Computed values

Task: estimate the r²SCAN result for yttrium aluminum gallium garnet (Al$_2$Ga$_3$Y$_3$O$_{12}$).
Answer: formation enthalpy -3.13 eV per atom

Q: What does r²SCAN+rVV10 give for GaSr$_2$GeO$_6$ (Fm$\bar{3}$m)?
A: The formation enthalpy is -2.43 eV per atom.